PBE run on B2 CoGa (Pm-3m, cubic), (110) surface plane, slab thickness = 6.1 Å finished: work function = 4.79 eV
PBE run on Mg3S2Se (P3m1, trigonal), As substitutional on S (As_S) (site 2 of 2), 1/8 substitution finished: largest on-site spin moment = 0.324 μB
PBE run on NbWO4 (Cmmm, orthorhombic) finished: N(E) within ~0.2 eV of EF = 0.519 states/eV per atom, shear modulus (VRH average) = 121.2 GPa, Young's modulus E in the Hill approximation = 314.4 GPa, VRH Poisson's ratio = 0.297, vL (polycrystal) = 7.197 km/s, S-wave velocity of the polycrystalline material = 3.871 km/s
LDA run on MgHf2O5 (Cmcm), (001) surface, 5.2 Å film (remark: doubtful: it includes the strain energy of another functional's geometry) finished: surface energy γ = 2.21 J/m²
r2SCAN+rVV10 run on Sn2SSe (Amm2, orthorhombic), 2D sheet, 3 monolayers finished: computed E_gap = 0.77 eV
PBEsol run on TiSiC2 (P63mc), (11-20) surface, 6.3 Å film finished: mean NN distance = 1.864 Å, slab thickness between the outermost nuclei = 4.924 Å, closest atom–atom distance = 1.785 Å
HSE06@PBE run on GaNbO4 (I-4m2), (100) surface, 3.8 Å film finished: computed E_gap = 5.66 eV
HSE06 run on InGaAlAs3 (P3m1, trigonal) finished: computed E_gap = 0.83 eV
PBE+D3(BJ) run on MgZnSe2 (P6_3mc, hexagonal), (10-10) surface plane, slab thickness = 10.8 Å finished: IP = 5.81 eV
r2SCAN run on Mg2CdZnTe4 (P1, triclinic), neutral antisite Mg on the Zn sublattice (Mg_Zn) (site 2 of 2), 32-atom simulation cell, with respect to the elemental phases (remark: doubtful: it includes the strain energy of another functional's geometry) finished: defect formation enthalpy ΔHf = -1.16 eV
PBE run on ScInAlN3 (Imm2) finished: computed direct gap Eg,dir = 2.090 eV
optB88-vdW run on corundum-type Rh2O3, (0001) surface plane, slab thickness = 6.9 Å finished: electron affinity = 4.82 eV